DFT results

According to transition-state theory on HSE06-D3(BJ)//r²SCAN+rVV10, tetrakis(dimethylamido)hafnium adsorbed on a full inhibitor layer of butylphosphonic acid (bound by BuPO3H2 + OH* → PC4H10O3* + H2O; 5.4 per nm²) on a-Al2O3 slab with 7.2 surface OH per nm² (10 Pa gas pressure, 1.11 nm² cell) (remark: not checked against measurements; one patch of a glass that a learned potential made; the reference layer relaxed to a lower form; the slab has a lower form; with estimated vibrations) has a log10(θ) at adsorption-desorption equilibrium for the intact molecule, 250 °C, reactions ignored of -9.7. At the r²SCAN-D4//ωB97X-D3(BJ) level, the SiCl2I⁺ + I + 2e⁻ channel in electron ionization of gaseous SiCl2I2 (remark: not checked against measurements) shows a thermodynamic threshold (T = 0 K) of 10.56 eV. According to PBE0-D3(BJ)//ωB97X-D3(BJ), the gas-phase dissociative electron attachment e⁻ + n-C3F7OCF=CF2 → CF2CFOCF2CF2⁻ + CF3 (parent molecule: perfluoro(propyl vinyl ether)) (remark: not checked against measurements) has a thermodynamic threshold (T = 0 K) of 1.88 eV. According to RPBE on rescaled r²SCAN geometries, the point defect B_i in TiSi in No. 62 (p(B2H6) = p(H2) = 1 bar, assuming no compound formation) (remark: not checked against measurements; beyond the dilute limit, so only a formal value) has a log10 of the boron solubility (atoms per host atom) at 800 °C of -1.1. At the r²SCAN+rVV10 level, monoclinic Hf0.5Zr0.5O2, space group P21/c, doped with magnesium (9.38% of cation sites) and containing 4.69% compensating oxygen vacancies (zero pressure, one Zr15Hf14Mg3O61 SQS) shows an average QTAIM atomic charge of Mg of 1.77 e, an average QTAIM atomic charge of Hf of 2.71 e, an average QTAIM atomic charge of Zr of 2.67 e and an average QTAIM atomic charge of O of -1.37 e. At the rev-vdW-DF2 level, the elementary step CH3OH* + * → CH3* + OH* on Si-terminated Mo3Si(110) (remark: this method missed its lab check) shows an activation energy from the adsorbed reactant of 1.39 eV and an apparent activation barrier, referenced to the gas-phase reactant of 0.64 eV. At the DD-r²SCAN level, the point defect As_N in beta-Si3N4 in No. 176 (N site with 3 Si ligands, mean bond length 1.74 Å, net spin moment 1 μB when the charge is +1 and 0 μB when it is 0, metastable geometry at charge +1) (remark: one charge is never the lowest (negative U); such values missed their lab check) shows a reorganization energy in charge state +1, from the optimized geometry of charge state 0 of 1.01 eV, a Huang–Rhys factor S for relaxation in charge state +1 from the geometry of charge state 0 of 21, an effective vibrational energy ħΩ of the charge +1 state along the +1/0 configuration coordinate of 42 meV, a reorganization energy in charge state 0, from the optimized geometry of charge state +1 of 1.55 eV, a Huang–Rhys factor S for relaxation in charge state 0 from the geometry of charge state +1 of 29 and an effective vibrational energy ħΩ of the charge 0 state along the +1/0 configuration coordinate of 48 meV. According to rev-vdW-DF2//r²SCAN+rVV10, the reaction O-H* + MoCl5 → O-MoCl4* + HCl on TiN(111) covered by a complete O layer continuing the N sublattice, with H on one third of the O atoms (slab cell with a surface area of 0.93 nm²) (remark: r2SCAN+rVV10 missed its lab check on barriers; the saddle may be that of another motion) has a saddle-point energy relative to the isolated reactants of -0.76 eV. According to HSE06, the point defect Al_In in bixbyite In2O3 in No. 206 (charge +1, spin 1/2, on the In site with 6 O at a mean 2.19 Å, about C2 symmetry, nucleus: Al with 6 O at 1.93 to 2.00 Å, part of the defect, 1.93 Å from the atom with the most spin) (remark: the sign means little, as η is near 1) has a ²⁷Al quadrupolar coupling constant of 2.35 MHz and an EFG asymmetry (Vxx − Vyy)/Vzz of 0.91. According to r²SCAN-D4//ωB97X-D3(BJ), the gas-phase dissociative electron attachment e⁻ + AlH3(py) → AlH2(py) + H⁻ (py: pyridine) (remark: not checked against measurements) has a thermodynamic threshold (T = 0 K) of 2.50 eV. At the HSE06 on r²SCAN geometries level, the (111) ISF in GaP in No. 216 (electron concentration 2×10²⁰ cm⁻³) (remark: not checked against measurements) shows a planar fault energy of 38.5 mJ/m². According to RPBE on rescaled r²SCAN geometries, cleavage along a (111) plane decorated with C interstitials in Al in No. 225 (C areal density 3.63 nm⁻², i.e. 1 per 4 in-plane primitive cells, uncharged cell, interlayer spacing 2.30 Å at the cut) (remark: not checked against measurements) has a change in relaxed cleavage energy per carbon atom (energy of segregation from the crystal to the cleaved surface, negative means embrittlement) of -0.28 eV, a change in relaxed work of separation ΔW_sep/W_sep,0 relative to the pure crystal of -10.4 % and a relaxed cleavage energy (sum over both faces) of 1.356 J m⁻². At the PBEsol level, the point defect As_i in InGaZnO4 in No. 10 (ordered cation arrangement, most stable configuration along its hopping path) (remark: a rival form or path lies close; not checked against measurements) shows a defect relaxation volume in charge state +3 at EF = E_VBM of 30.8 Å3 and a ΔV_rel (q = +3, EF = EC) of 40.8 Å3. According to HSE06-D3(BJ)//r²SCAN+rVV10, the reaction Hf* + F* + Sn(acac)2(g) → Hf(acac)* + SnF(acac)(g) at a top Hf atom (originally bonded to 6 F) on (100) HfF4 surface (A = 1.52 nm² per surface cell) (remark: not checked against measurements) has a reaction energy for uptake of the ligand of -1.46 eV. At the TASK level, a Si dangling bond back-bonded to three N atoms near the interface of Si3N4 on the polar faces of Al0.25Ga0.75N (interface 2 between Al0.25Ga0.75N (N face, (000-1)) and amorphous Si3N4, 5.1 Å into the Si3N4) (remark: one site in one model; the same calculation in HSE06 missed its lab check) shows an effective correlation energy U for defect charge q = 0 of 1.57 eV. At the ωB97M-V//r²SCAN+rVV10 level, O3 on the Ge(100)-(2×1):H surface, one H on every dimer atom (associative (non-dissociative) adsorption at 0.78 nm⁻²) (remark: not checked against measurements; at best metastable, as a reacted form is lower in r2SCAN+rVV10; a bond of the surface opens) shows an E_ads (negative for stable adsorption) of -2.45 eV.